[WC] BAl3P2As2 (Pmm2): reciprocal of the direction-averaged inverse hole effective mass = 0.292 m_e
[r2SCAN] Cs₂KAlH₆ (Fm-3m) (remark: doubtful): reciprocal of the direction-averaged inverse hole effective mass = 7.209 m_e
[PBEsol] Ba₂Cu₂STeSe (Cm) (remark: doubtful): reciprocal of the direction-averaged inverse hole effective mass = 0.515 m_e
[rVV10] Sn2PtS6 (C2/m): reciprocal of the direction-averaged inverse hole effective mass = 0.471 m_e, polycrystalline shear modulus in the Voigt-Reuss-Hill approximation = 24.49 GPa, VRH-averaged elastic modulus E = 61.28 GPa, polycrystalline Poisson's ratio ν (Hill average) = 0.251
[r²SCAN+SOC] K₂Tl₃InI₆ (C2) (remark: doubtful): reciprocal of the direction-averaged inverse hole effective mass = 0.696 m_e
[r2SCAN] ordered Sr₀.₅Ca₀.₅Cl₂ (Cmmm): reciprocal of the direction-averaged inverse hole effective mass = 2.401 m_e
[HSE06] KScSSe (P3m1) (remark: doubtful): reciprocal of the direction-averaged inverse hole effective mass = 0.497 m_e
[r²SCAN+D3(BJ)-ATM] Ca₃PF₃ (P2₁/m) (remark: doubtful): reciprocal of the direction-averaged inverse hole effective mass = 0.999 m_e